First-principles data

crystal  symmetry  system  functional  result  experimental value
CGePb₂  P6̄m2  -  LDA  lowest ω_opt(Γ) (< 0 if imaginary) -151.0 1/cm  -
La2ZnMo3O10  I-4m2  -  MACE-MPA-0 (machine-learned potential)  lowest ω_opt(Γ) (< 0 if imaginary) 34.94 1/cm  -
CdI2-type HfSe₂  -  [112̄0] axis strained uniaxially by +1.6%  PBE+D3(BJ)  lowest ω_opt(Γ) (< 0 if imaginary) 96.38 1/cm  -
CuGa  P4/mmm  -  PBE  lowest ω_opt(Γ) (< 0 if imaginary) 109.3 1/cm  -
Cd₄Se₃Te  P3m1  ε = +3% along [0001], all other strain components zero  r2SCAN  lowest ω_opt(Γ) (< 0 if imaginary) 26.54 1/cm  -
BaBrI₂K  P4/mmm  -  AM05  lowest ω_opt(Γ) (< 0 if imaginary) -52.24 1/cm  -
CdO₂Zn  P4̄m2  +3% [110]/[001] shear strain  PET-OMAD-S (machine-learned potential)  lowest ω_opt(Γ) (< 0 if imaginary) 92.62 1/cm  -
Ti4NbN5  R-3m  -  PET-MAD-S 1.6 (machine-learned potential)  lowest ω_opt(Γ) (< 0 if imaginary) 117.6 1/cm  -
Zn2SeTe  R3m  +0.5% biaxial strain in the (0001) plane  PBEsol  lowest ω_opt(Γ) (< 0 if imaginary) 44.72 1/cm  -
AlGa₃In₂P₆  P3m1  -  GFN1-xTB (tight binding)  lowest ω_opt(Γ) (< 0 if imaginary) 37.09 1/cm  -
AlGaInP₃  P3m1  -  SevenNet-l3i5 (machine-learned potential)  lowest ω_opt(Γ) (< 0 if imaginary) 64.41 1/cm  -
CuPt-ordered AlAs₂Ga  -  [0001] axis strained uniaxially by +2.4%  PET-OMAD-S (machine-learned potential)  lowest ω_opt(Γ) (< 0 if imaginary) 63.03 1/cm  -
Ruddlesden-Popper Ba2SnO4  I4/mmm  -3% biaxial strain in the (110) plane  PBEsol  lowest ω_opt(Γ) (< 0 if imaginary) 83.34 1/cm; mean electronic dielectric constant ε_∞ 4.373; direction-averaged n(0) 2.091  -
rutile HfO₂  -  (001) biaxial strain, ε = +1.2%  PBE  lowest ω_opt(Γ) (< 0 if imaginary) 94.33 1/cm; mean electronic dielectric constant ε_∞ 4.631  unstrained HfO2 (phase not stated): electronic permittivity = 4 (from refractive index squared)
MoTe₂  -  2D sheet, biaxial in-plane strain ε = +1%  r2SCAN  lowest ω_opt(Γ) (< 0 if imaginary) 116.6 1/cm  -
In₄SSe₃  Pm  -  SevenNet-l3i5+D3(BJ) (machine-learned potential)  lowest ω_opt(Γ) (< 0 if imaginary) 31.73 1/cm  -
KMgH3  Pm-3m  +1.5% biaxial strain in the (001) plane  PBEsol  lowest ω_opt(Γ) (< 0 if imaginary) 182.3 1/cm  -
NaO₆Sn₂Y  P4/mmm  -  SevenNet-l3i5 (machine-learned potential)  lowest ω_opt(Γ) (< 0 if imaginary) -123.8 1/cm  -
Ti4ZnPbC2  P-6m2  -  MACE-MPA-0 (machine-learned potential)  lowest ω_opt(Γ) (< 0 if imaginary) 62.63 1/cm  -
AlAs₃Ga₂  Imm2  [010] axis strained uniaxially by +1.6%  PBE  lowest ω_opt(Γ) (< 0 if imaginary) 75.74 1/cm  -
AsF₄Na  R3̄m  -  PBE  lowest ω_opt(Γ) (< 0 if imaginary) -207.5 1/cm; mean electronic dielectric constant ε_∞ 3.107  -
half-Heusler HfNiSn  F4̄3m  [111] axis strained uniaxially by -3%  PET-MAD-S 1.6 (machine-learned potential)  lowest ω_opt(Γ) (< 0 if imaginary) 173.2 1/cm  -
HfN₃Zr₂  I4/mmm  -  PET-MAD-S 1.6 (machine-learned potential)  lowest ω_opt(Γ) (< 0 if imaginary) 116.9 1/cm  -
NbO₆Pb₂Sb  P4/mmm  -  MACE-MPA-0 (machine-learned potential)  lowest ω_opt(Γ) (< 0 if imaginary) -180.9 1/cm  -
hexagonal diamond Si  P6₃/mmc  -  GFN1-xTB (tight binding)  lowest ω_opt(Γ) (< 0 if imaginary) 89.94 1/cm  -
rock-salt NaBr  Fm-3m  +3% biaxial strain in the (001) plane  PBEsol  lowest ω_opt(Γ) (< 0 if imaginary) 102.8 1/cm  -
Li₂O₂Pd  Immm  (100) biaxial strain, ε = +1%  PBE  lowest ω_opt(Γ) (< 0 if imaginary) 210.6 1/cm; mean electronic dielectric constant ε_∞ 5.329  -
BaPb3  Pm-3m  -  PBEsol  lowest ω_opt(Γ) (< 0 if imaginary) -33.88 1/cm  -
SrCaSTe  R3m  -  PBE  lowest ω_opt(Γ) (< 0 if imaginary) 99.47 1/cm  -
AuLiS  P6₃/mmc  -  PBEsol  lowest ω_opt(Γ) (< 0 if imaginary) -39.98 1/cm  -
Si4C3Ge  P-43m  -  PBE  lowest ω_opt(Γ) (< 0 if imaginary) 199.0 1/cm  -
Mg2Cl3Br  P3m1  -  PBE+D3(BJ)  lowest ω_opt(Γ) (< 0 if imaginary) 24.69 1/cm; mean electronic dielectric constant ε_∞ 3.034  -